HSE06 predicts that HfTi5In2 (Cmmm) has a calculated band gap of 0.0 eV.
PBEsol+U gives K₂SnZn₂Te₄ (C2/m, no. 12) a hole eff. mass (directional harmonic avg.) of 0.482 m_0.
PBEsol+DMFT gives MnGa2SO3 (P1) (remark: not the ground state) a largest long-lived d-shell local moment in the paramagnetic state of 4.834 μB and a highest instantaneous on-site magnetic moment of the d electrons of 4.851 μB.
LDA gives cadmium telluride (-0.5% uniaxial strain along [111]) a calculated min. direct gap of 0.391 eV. As measured, unstrained CdTe (F-43m) has a band gap of 1.5 eV (bulk).
vdW-DF-cx gives GePb₂Si₂C₄Sn (P1, no. 1) (+1% uniaxial strain along [001]) a calculated min. direct gap of 0.521 eV.
PBEsol predicts that Ba₃SrH₆Br₂ (Cm, no. 8) has a formation enthalpy of -1.1 eV per atom.
PBEsol+SOC predicts that Ni2AuSn (Fm-3m) has a density of electronic states g(E) within roughly 0.2 eV on either side of the Fermi level of 0.543 states/eV per atom.
MS0 predicts that Sc3Tl2InTe6 (C2/m) has an atomic volume of 31 Å³/atom.
LDA gives MgAg₂Al₂ (C2/m, no. 12) (at 1.5 GPa) a density of electronic states g(E) within roughly 0.2 eV on either side of the Fermi level of 0.242 states/eV per atom.
GLLB-SC predicts that BSi₂P (I4̄2d, no. 122) (+2.4% uniaxial strain along [100]) has a calculated band gap of 0.7 eV.
HISS gives LaCu₂Ga₃ (P6/mmm, no. 191) (+1.6% biaxial strain in the (10-10) plane) a density of electronic states g(E) within roughly 0.2 eV on either side of the Fermi level of 0.221 states/eV per atom, a strain energy per atom of 4.779 meV/atom and an average in-plane stress (tensile positive) of 2.782 GPa.
PBEsol gives Al3InN2PAs (Pmm2) a density of electronic states g(E) within roughly 0.4 eV on either side of the Fermi level of 0.208 states/eV per atom, a max. Γ phonon freq. (computed cell) of 600.7 cm-1 and a formation energy referenced to the Pmm2 phases of In₄N₂PAs and Al₄N₂PAs of -6.242 meV/atom.